## EuSiTeO₆ (P312, trigonal)
HSE06 results
computed least direct gap: 0.63 eV